Calculated properties

According to r2SCAN+rVV10, trigonal TiWNbC₃ [#156] has a volume of 11 Å³/atom.

According to PET-OMAD-S (machine-learned potential), hexagonal sodium diselenide (NaSe) [#194] has a volume of 25 Å³/atom.

According to DFT (PBEsol), tetragonal MgHfZn [#129] has a volume of 19 Å³/atom.

At the PET-OMat-S (machine-learned potential) level, tetragonal YCu₄Al₂ [#139] shows a volume of 15 Å³/atom.

According to r2SCAN meta-GGA, Ca2Zn3S5 [R3m] has a volume of 24 Å³/atom.

According to DFT (PBEsol), trigonal Si₃GeSn₂ [#156] (under biaxial strain of -2.25% in the (0001) plane) has a volume of 24 Å³/atom.

According to PET-OMAD-S (machine-learned potential), rhombohedral Rh₄Bi₄Se₃S [#146] (uniaxial strain ε = -0.8% along [112̄0]) has a volume of 20 Å³/atom.

According to HSE06+D3(BJ), LaTeCl [Pmmn] has a volume of 35 Å³/atom.

According to r2SCANh, rhombohedral ScBiS₃ [#161] (uniaxial strain ε = +0.8% along [11̄00]) has a volume of 24 Å³/atom.

According to r2SCAN meta-GGA, tetragonal Ag₂CdSiSe₄ [#121] (uniaxial strain ε = +1% along [001]) has a volume of 26 Å³/atom.

At the GFN1-xTB (tight binding) level, Ga3BP4 [R3m] shows a volume of 20 Å³/atom.

According to DFT (PBEsol), tetragonal AgInGa₄S₄Se₄ [#111] has a volume of 23 Å³/atom.